Simulation summary

DFT (PBEsol) run on alpha-W, W vacancy diffusion, path: a nearest-neighbour hop (remark: this method missed its lab check) finished: diffusion barrier at -1.5% volume change under isotropic (hydrostatic) strain = 1.777 eV, diffusion barrier at +1.5% volume change under isotropic (hydrostatic) strain = 1.742 eV, lowest migration barrier over all orientations under -2% biaxial strain in the (110) plane = 1.646 eV, lowest migration barrier over all orientations under +2% biaxial strain in the (110) plane = 1.612 eV, activation energy for migration in the most favorable orientation, uniaxially stressed along [100] to -1% strain = 1.757 eV, activation energy for migration in the most favorable orientation, uniaxially stressed along [100] to +1% strain = 1.747 eV
DFT (r2SCAN) run on beta-Si3N4, migration of the Sb interstitial, path: the lowest for long-range travel along one line, charge +1 (remark: not checked against measurements) finished: diffusion barrier at -1.5% volume change under isotropic (hydrostatic) strain = 0.073 eV, diffusion barrier at +1.5% volume change under isotropic (hydrostatic) strain = 0.076 eV, hopping barrier for (001) biaxial strain of -2% = 0.101 eV, hopping barrier for (001) biaxial strain of +2% = 0.051 eV, migration barrier Em, uniaxially stressed along [100] to -1% strain = 0.086 eV, migration barrier Em, uniaxially stressed along [100] to +1% strain = 0.077 eV
DFT (PBEsol) run on orthorhombic NiSi in Pnma, #62, vacancy-mediated Co diffusion on the Ni sublattice, path: the lowest for long-range travel along one line (remark: a rival form or path lies close; not checked against measurements) finished: diffusion barrier at -1.5% volume change under isotropic (hydrostatic) strain = 2.595 eV, diffusion barrier at +1.5% volume change under isotropic (hydrostatic) strain = 2.549 eV, hopping barrier for (001) biaxial strain of -2% = 2.766 eV, hopping barrier for (001) biaxial strain of +2% = 2.291 eV, migration barrier Em, uniaxially stressed along [100] to -1% strain = 2.622 eV, migration barrier Em, uniaxially stressed along [100] to +1% strain = 2.524 eV
DFT (r2SCAN) run on 3C-SiC in F-43m, Pt migration by the interstitial mechanism, path: the lowest for long-range travel, charge 0 (remark: not checked against measurements) finished: diffusion barrier at -1.5% volume change under isotropic (hydrostatic) strain = 2.212 eV, diffusion barrier at +1.5% volume change under isotropic (hydrostatic) strain = 2.180 eV, lowest migration barrier over all orientations under -2% biaxial strain in the (001) plane = 2.184 eV, lowest migration barrier over all orientations under +2% biaxial strain in the (001) plane = 2.107 eV, activation energy for migration in the most favorable orientation, uniaxially stressed along [110] to -1% strain = 2.204 eV, activation energy for migration in the most favorable orientation, uniaxially stressed along [110] to +1% strain = 2.094 eV
DFT (r2SCAN) run on rutile SnO2 in P42/mnm, #136, vacancy-mediated N diffusion on the O sublattice, path: the lowest for long-range travel along one line, charge +1 (remark: a rival form or path lies close; not checked against measurements) finished: diffusion barrier at -1.5% volume change under isotropic (hydrostatic) strain = 1.954 eV, diffusion barrier at +1.5% volume change under isotropic (hydrostatic) strain = 2.011 eV, hopping barrier for (001) biaxial strain of -2% = 1.812 eV, hopping barrier for (001) biaxial strain of +2% = 2.086 eV, activation energy for migration in the most favorable orientation, uniaxially stressed along [100] to -1% strain = 1.910 eV, activation energy for migration in the most favorable orientation, uniaxially stressed along [100] to +1% strain = 1.941 eV
DFT (r2SCAN) run on beta-Ga2O3 in C2/m, #12, vacancy-mediated Zn diffusion on the Ga sublattice, path: the lowest for long-range travel along one line, charge -4 (remark: the pair may not be bound; a rival form or path lies close; not checked against measurements) finished: diffusion barrier at -1.5% volume change under isotropic (hydrostatic) strain = 2.106 eV, diffusion barrier at +1.5% volume change under isotropic (hydrostatic) strain = 2.064 eV, hopping barrier for (001) biaxial strain of -2% = 1.934 eV, hopping barrier for (001) biaxial strain of +2% = 2.124 eV, migration barrier Em, uniaxially stressed along [100] to -1% strain = 1.989 eV, migration barrier Em, uniaxially stressed along [100] to +1% strain = 2.189 eV
DFT (r2SCAN) run on C in Fd-3m, Mn migration by the interstitial mechanism, path: the lowest for long-range travel, charge 0 (remark: a change of spin could lower the barrier; a doubtful electronic state; this method missed its lab check) finished: diffusion barrier at -1.5% volume change under isotropic (hydrostatic) strain = 1.756 eV, diffusion barrier at +1.5% volume change under isotropic (hydrostatic) strain = 1.621 eV, lowest migration barrier over all orientations under -2% biaxial strain in the (001) plane = 1.841 eV, lowest migration barrier over all orientations under +2% biaxial strain in the (001) plane = 1.618 eV, activation energy for migration in the most favorable orientation, uniaxially stressed along [110] to -1% strain = 1.828 eV, activation energy for migration in the most favorable orientation, uniaxially stressed along [110] to +1% strain = 1.844 eV
DFT (r2SCAN) run on α-quartz SiO2 in P3221, K migration by the interstitial mechanism, path: the lowest for long-range travel along one line, charge +1 (remark: depends on the cell's size; not checked against measurements) finished: diffusion barrier at -1.5% volume change under isotropic (hydrostatic) strain = 0.073 eV, diffusion barrier at +1.5% volume change under isotropic (hydrostatic) strain = 0.046 eV, hopping barrier for (001) biaxial strain of -2% = 0.121 eV, hopping barrier for (001) biaxial strain of +2% = 0.012 eV, activation energy for migration in the most favorable orientation, uniaxially stressed along [100] to -1% strain = 0.042 eV, activation energy for migration in the most favorable orientation, uniaxially stressed along [100] to +1% strain = 0.021 eV
DFT (r2SCAN) run on zinc blende SiGe, migration of the Ca interstitial, an ordered alloy, path: the lowest for long-range travel, charge +2 (remark: not checked against measurements) finished: diffusion barrier at -1.5% volume change under isotropic (hydrostatic) strain = 1.584 eV, diffusion barrier at +1.5% volume change under isotropic (hydrostatic) strain = 1.511 eV, lowest migration barrier over all orientations under -2% biaxial strain in the (001) plane = 1.600 eV, lowest migration barrier over all orientations under +2% biaxial strain in the (001) plane = 1.474 eV, activation energy for migration in the most favorable orientation, uniaxially stressed along [110] to -1% strain = 1.505 eV, activation energy for migration in the most favorable orientation, uniaxially stressed along [110] to +1% strain = 1.476 eV
DFT (r2SCAN) run on CaF2 in Fm-3m, #225, migration of the H interstitial, path: the lowest for long-range travel, charge +1 (remark: not checked against measurements) finished: diffusion barrier at -1.5% volume change under isotropic (hydrostatic) strain = 0.510 eV, diffusion barrier at +1.5% volume change under isotropic (hydrostatic) strain = 0.504 eV, lowest migration barrier over all orientations under -2% biaxial strain in the (001) plane = 0.515 eV, lowest migration barrier over all orientations under +2% biaxial strain in the (001) plane = 0.555 eV, activation energy for migration in the most favorable orientation, uniaxially stressed along [110] to -1% strain = 0.522 eV, activation energy for migration in the most favorable orientation, uniaxially stressed along [110] to +1% strain = 0.535 eV
DFT (PBEsol) run on hcp Ru in P63/mmc, #194, Ru vacancy diffusion, path: a nearest-neighbour hop in the basal plane (remark: this method missed its lab check) finished: diffusion barrier at -1.5% volume change under isotropic (hydrostatic) strain = 2.527 eV, diffusion barrier at +1.5% volume change under isotropic (hydrostatic) strain = 2.349 eV, hopping barrier for (001) biaxial strain of -2% = 2.557 eV, hopping barrier for (001) biaxial strain of +2% = 2.268 eV, activation energy for migration in the most favorable orientation, uniaxially stressed along [100] to -1% strain = 2.401 eV, activation energy for migration in the most favorable orientation, uniaxially stressed along [100] to +1% strain = 2.376 eV
DFT (r2SCAN) run on wurtzite GaN in P63mc, #186, migration of the B interstitial, path: the lowest for long-range travel within one plane, charge +1 (remark: a rival form or path lies close; not checked against measurements) finished: diffusion barrier at -1.5% volume change under isotropic (hydrostatic) strain = 1.317 eV, diffusion barrier at +1.5% volume change under isotropic (hydrostatic) strain = 1.499 eV, hopping barrier for (001) biaxial strain of -2% = 0.814 eV, hopping barrier for (001) biaxial strain of +2% = 1.895 eV, activation energy for migration in the most favorable orientation, uniaxially stressed along [100] to -1% strain = 1.291 eV, activation energy for migration in the most favorable orientation, uniaxially stressed along [100] to +1% strain = 1.498 eV
DFT (r2SCAN) run on m-ZrO2, vacancy-mediated S diffusion on the O sublattice, path: the lowest for long-range travel within one plane, charge +2 (remark: a rival form or path lies close; not checked against measurements) finished: diffusion barrier at -1.5% volume change under isotropic (hydrostatic) strain = 2.393 eV, diffusion barrier at +1.5% volume change under isotropic (hydrostatic) strain = 2.288 eV, hopping barrier for (001) biaxial strain of -2% = 2.303 eV, hopping barrier for (001) biaxial strain of +2% = 2.336 eV, migration barrier Em, uniaxially stressed along [100] to -1% strain = 2.307 eV, migration barrier Em, uniaxially stressed along [100] to +1% strain = 2.395 eV
DFT (r2SCAN) run on Cu2O in Pn-3m, #224, migration of the Sn interstitial, path: the lowest for long-range travel, charge +2 (remark: a rival form or path lies close; not checked against measurements) finished: diffusion barrier at -1.5% volume change under isotropic (hydrostatic) strain = 0.402 eV, diffusion barrier at +1.5% volume change under isotropic (hydrostatic) strain = 0.634 eV, lowest migration barrier over all orientations under -2% biaxial strain in the (001) plane = 0.390 eV, lowest migration barrier over all orientations under +2% biaxial strain in the (001) plane = 0.419 eV, activation energy for migration in the most favorable orientation, uniaxially stressed along [110] to -1% strain = 0.505 eV, activation energy for migration in the most favorable orientation, uniaxially stressed along [110] to +1% strain = 0.480 eV
DFT (r2SCAN) run on Si2N2O in Cmc21, #36, migration of the As interstitial, path: the lowest for long-range travel along one line, charge -1 (remark: a rival form or path lies close; it may have changed its form; not checked against measurements) finished: diffusion barrier at -1.5% volume change under isotropic (hydrostatic) strain = 0.917 eV, hopping barrier for (001) biaxial strain of -2% = 1.054 eV, hopping barrier for (001) biaxial strain of +2% = 0.580 eV
DFT (PBEsol) run on α-Ti in P63/mmc, Re migration by the vacancy mechanism, path: the lowest for long-range travel within one plane, on Ti's site, paired with a vacancy of Ti (remark: a rival form or path lies close; this method missed its lab check) finished: diffusion barrier at -1.5% volume change under isotropic (hydrostatic) strain = 0.755 eV, diffusion barrier at +1.5% volume change under isotropic (hydrostatic) strain = 0.772 eV, hopping barrier for (001) biaxial strain of -2% = 0.745 eV, hopping barrier for (001) biaxial strain of +2% = 0.754 eV, activation energy for migration in the most favorable orientation, uniaxially stressed along [100] to -1% strain = 0.778 eV, activation energy for migration in the most favorable orientation, uniaxially stressed along [100] to +1% strain = 0.859 eV
DFT (PBEsol) run on theta-TaN in P-6m2, Si migration by the vacancy mechanism, path: the lowest for long-range travel within one plane, on Ta's site, paired with a vacancy of Ta (remark: not checked against measurements) finished: diffusion barrier at -1.5% volume change under isotropic (hydrostatic) strain = 3.733 eV, diffusion barrier at +1.5% volume change under isotropic (hydrostatic) strain = 3.490 eV, hopping barrier for (001) biaxial strain of -2% = 3.875 eV, hopping barrier for (001) biaxial strain of +2% = 3.216 eV, activation energy for migration in the most favorable orientation, uniaxially stressed along [100] to -1% strain = 3.596 eV, activation energy for migration in the most favorable orientation, uniaxially stressed along [100] to +1% strain = 3.526 eV
DFT (r2SCAN) run on hexagonal La2O3 in P-3m1, #164, vacancy-mediated Ti diffusion on the La sublattice, path: the lowest for long-range travel within one plane, charge -2 (remark: not checked against measurements) finished: diffusion barrier at -1.5% volume change under isotropic (hydrostatic) strain = 2.170 eV, diffusion barrier at +1.5% volume change under isotropic (hydrostatic) strain = 1.828 eV, hopping barrier for (001) biaxial strain of -2% = 2.204 eV, hopping barrier for (001) biaxial strain of +2% = 1.719 eV, activation energy for migration in the most favorable orientation, uniaxially stressed along [100] to -1% strain = 1.876 eV, activation energy for migration in the most favorable orientation, uniaxially stressed along [100] to +1% strain = 1.890 eV
DFT (r2SCAN) run on B1 MgO, migration of the Zn interstitial, path: the lowest for long-range travel, charge +2 (remark: not checked against measurements) finished: diffusion barrier at -1.5% volume change under isotropic (hydrostatic) strain = 0.847 eV, diffusion barrier at +1.5% volume change under isotropic (hydrostatic) strain = 0.829 eV, lowest migration barrier over all orientations under -2% biaxial strain in the (001) plane = 0.702 eV, lowest migration barrier over all orientations under +2% biaxial strain in the (001) plane = 0.494 eV, activation energy for migration in the most favorable orientation, uniaxially stressed along [110] to -1% strain = 0.789 eV, activation energy for migration in the most favorable orientation, uniaxially stressed along [110] to +1% strain = 0.699 eV
DFT (r2SCAN) run on InGaZnO4 in P2/m, Fe migration by the interstitial mechanism, with its cations ordered, path: the lowest for long-range travel along one line, charge +3 (remark: the supercell may bias an open shell's anisotropy; not checked against measurements) finished: diffusion barrier at -1.5% volume change under isotropic (hydrostatic) strain = 1.189 eV, diffusion barrier at +1.5% volume change under isotropic (hydrostatic) strain = 1.181 eV, hopping barrier for (001) biaxial strain of +2% = 1.100 eV, migration barrier Em, uniaxially stressed along [100] to -1% strain = 1.235 eV, migration barrier Em, uniaxially stressed along [100] to +1% strain = 1.144 eV
DFT (r2SCAN) run on θ-Al2O3, vacancy-mediated Ge diffusion on the Al sublattice, path: the lowest for long-range travel along one line, charge -2 (remark: not checked against measurements) finished: diffusion barrier at -1.5% volume change under isotropic (hydrostatic) strain = 2.963 eV, diffusion barrier at +1.5% volume change under isotropic (hydrostatic) strain = 3.030 eV, hopping barrier for (001) biaxial strain of -2% = 2.973 eV, hopping barrier for (001) biaxial strain of +2% = 2.879 eV, migration barrier Em, uniaxially stressed along [100] to -1% strain = 2.911 eV, migration barrier Em, uniaxially stressed along [100] to +1% strain = 3.066 eV
DFT (PBEsol) run on Rh in Fm-3m, #225, vacancy-mediated vanadium diffusion on the Rh sublattice, path: the lowest for long-range travel (remark: a rival form or path lies close; this method missed its lab check) finished: diffusion barrier at -1.5% volume change under isotropic (hydrostatic) strain = 1.808 eV, diffusion barrier at +1.5% volume change under isotropic (hydrostatic) strain = 1.666 eV, lowest migration barrier over all orientations under -2% biaxial strain in the (111) plane = 1.765 eV, lowest migration barrier over all orientations under +2% biaxial strain in the (111) plane = 1.511 eV, activation energy for migration in the most favorable orientation, uniaxially stressed along [100] to -1% strain = 1.710 eV, activation energy for migration in the most favorable orientation, uniaxially stressed along [100] to +1% strain = 1.637 eV
DFT (PBEsol) run on α-Ta, vacancy-mediated Mn diffusion on the Ta sublattice, path: the lowest for long-range travel (remark: this method missed its lab check) finished: diffusion barrier at -1.5% volume change under isotropic (hydrostatic) strain = 1.679 eV, diffusion barrier at +1.5% volume change under isotropic (hydrostatic) strain = 1.549 eV, lowest migration barrier over all orientations under +2% biaxial strain in the (110) plane = 1.471 eV, activation energy for migration in the most favorable orientation, uniaxially stressed along [100] to -1% strain = 1.624 eV, activation energy for migration in the most favorable orientation, uniaxially stressed along [100] to +1% strain = 1.601 eV
DFT (r2SCAN) run on ZrHfO4 in Pc, #7, migration of the Na interstitial, an ordered alloy, path: the lowest for long-range travel along one line, charge +1 (remark: a rival form or path lies close; not checked against measurements) finished: diffusion barrier at -1.5% volume change under isotropic (hydrostatic) strain = 2.300 eV, diffusion barrier at +1.5% volume change under isotropic (hydrostatic) strain = 2.123 eV, hopping barrier for (001) biaxial strain of -2% = 2.501 eV, hopping barrier for (001) biaxial strain of +2% = 1.921 eV, migration barrier Em, uniaxially stressed along [100] to -1% strain = 2.323 eV, migration barrier Em, uniaxially stressed along [100] to +1% strain = 2.105 eV
DFT (PBEsol) run on fcc Al, migration of the He interstitial, path: the lowest for long-range travel (remark: a rival form or path lies close; this method missed its lab check) finished: diffusion barrier at -1.5% volume change under isotropic (hydrostatic) strain = 0.176 eV, diffusion barrier at +1.5% volume change under isotropic (hydrostatic) strain = 0.138 eV, activation energy for migration in the most favorable orientation, uniaxially stressed along [100] to -1% strain = 0.159 eV, activation energy for migration in the most favorable orientation, uniaxially stressed along [100] to +1% strain = 0.151 eV
DFT (r2SCAN) run on diamond cubic Si, migration of the C interstitial, path: the lowest for long-range travel, charge 0 (remark: this method missed its lab check) finished: diffusion barrier at -1.5% volume change under isotropic (hydrostatic) strain = 0.629 eV, diffusion barrier at +1.5% volume change under isotropic (hydrostatic) strain = 0.718 eV, lowest migration barrier over all orientations under -2% biaxial strain in the (001) plane = 0.864 eV, lowest migration barrier over all orientations under +2% biaxial strain in the (001) plane = 0.717 eV, activation energy for migration in the most favorable orientation, uniaxially stressed along [110] to -1% strain = 0.721 eV, activation energy for migration in the most favorable orientation, uniaxially stressed along [110] to +1% strain = 0.668 eV
DFT (PBEsol) run on Au in Fm-3m, Ge migration by the vacancy mechanism, path: the lowest for long-range travel, on Au's site, paired with a vacancy of Au (remark: a rival form or path lies close; this method missed its lab check) finished: diffusion barrier at -1.5% volume change under isotropic (hydrostatic) strain = 0.552 eV, diffusion barrier at +1.5% volume change under isotropic (hydrostatic) strain = 0.486 eV, lowest migration barrier over all orientations under -2% biaxial strain in the (111) plane = 0.479 eV, lowest migration barrier over all orientations under +2% biaxial strain in the (111) plane = 0.455 eV, activation energy for migration in the most favorable orientation, uniaxially stressed along [100] to -1% strain = 0.505 eV, activation energy for migration in the most favorable orientation, uniaxially stressed along [100] to +1% strain = 0.481 eV
DFT (r2SCAN) run on CuAu-I ordered GaInAs2, vacancy-mediated N diffusion on the As sublattice, an ordered alloy, path: the lowest for long-range travel along one line, charge +1 (remark: a rival form or path lies close; not checked against measurements) finished: diffusion barrier at -1.5% volume change under isotropic (hydrostatic) strain = 2.520 eV, diffusion barrier at +1.5% volume change under isotropic (hydrostatic) strain = 2.410 eV, hopping barrier for (001) biaxial strain of -2% = 2.319 eV, hopping barrier for (001) biaxial strain of +2% = 2.593 eV, activation energy for migration in the most favorable orientation, uniaxially stressed to -1% strain along [100] in tetragonal-cell indexing = 2.412 eV, activation energy for migration in the most favorable orientation, uniaxially stressed to +1% strain along [100] in tetragonal-cell indexing = 2.478 eV
DFT (PBEsol) run on face-centered cubic Ag, vacancy-mediated Au diffusion on the Ag sublattice, path: the lowest for long-range travel (remark: a rival form or path lies close; this method missed its lab check) finished: diffusion barrier at -1.5% volume change under isotropic (hydrostatic) strain = 0.868 eV, diffusion barrier at +1.5% volume change under isotropic (hydrostatic) strain = 0.802 eV, lowest migration barrier over all orientations under -2% biaxial strain in the (111) plane = 0.867 eV, lowest migration barrier over all orientations under +2% biaxial strain in the (111) plane = 0.786 eV, activation energy for migration in the most favorable orientation, uniaxially stressed along [100] to -1% strain = 0.811 eV, activation energy for migration in the most favorable orientation, uniaxially stressed along [100] to +1% strain = 0.776 eV
DFT (r2SCAN) run on bixbyite In2O3 in Ia-3, N migration by the interstitial mechanism, path: the lowest for long-range travel, charge +3 (remark: a rival form or path lies close; not checked against measurements) finished: diffusion barrier at -1.5% volume change under isotropic (hydrostatic) strain = 0.843 eV, diffusion barrier at +1.5% volume change under isotropic (hydrostatic) strain = 0.945 eV, lowest migration barrier over all orientations under -2% biaxial strain in the (001) plane = 0.874 eV, lowest migration barrier over all orientations under +2% biaxial strain in the (001) plane = 1.020 eV, activation energy for migration in the most favorable orientation, uniaxially stressed along [110] to -1% strain = 0.850 eV, activation energy for migration in the most favorable orientation, uniaxially stressed along [110] to +1% strain = 0.875 eV
DFT (PBEsol) run on C54 TiSi2 in Fddd, #70, migration of the C interstitial, path: the lowest for long-range travel along one line (remark: a rival form or path lies close; not checked against measurements) finished: diffusion barrier at -1.5% volume change under isotropic (hydrostatic) strain = 1.107 eV, diffusion barrier at +1.5% volume change under isotropic (hydrostatic) strain = 0.940 eV, hopping barrier for (001) biaxial strain of +2% = 0.572 eV, migration barrier Em, uniaxially stressed along [100] to -1% strain = 1.106 eV, migration barrier Em, uniaxially stressed along [100] to +1% strain = 0.943 eV
DFT (PBEsol) run on rock salt TiN in Fm-3m, #225, vacancy-mediated Nb diffusion on the Ti sublattice, path: the lowest for long-range travel (remark: a rival form or path lies close; not checked against measurements) finished: diffusion barrier at -1.5% volume change under isotropic (hydrostatic) strain = 4.965 eV, diffusion barrier at +1.5% volume change under isotropic (hydrostatic) strain = 4.661 eV, lowest migration barrier over all orientations under -2% biaxial strain in the (001) plane = 4.770 eV, lowest migration barrier over all orientations under +2% biaxial strain in the (001) plane = 4.084 eV, activation energy for migration in the most favorable orientation, uniaxially stressed along [100] to -1% strain = 4.675 eV, activation energy for migration in the most favorable orientation, uniaxially stressed along [100] to +1% strain = 4.663 eV